Computed values

## AlLiS₂ [P6₃/mmc, no. 194]
r²SCAN results
formation energy: -1.2 eV/atom